Calculated properties

Within DFT (LDA), a neutral O vacancy (next to 4 Ge) in ordered Sn₀.₅Ge₀.₅O (P4/nmm) (32-atom cell, from the pure elements) (remark: doubtful: it includes the strain energy of another functional's geometry) is found to have a defect formation enthalpy ΔHf of 4.53 eV. Within DFT (PBEsol), silica (C2) is found to have a cell length a of 7.631 angstrom, a lattice constant b of 12.01 angstrom and a c lattice constant of 4.939 angstrom.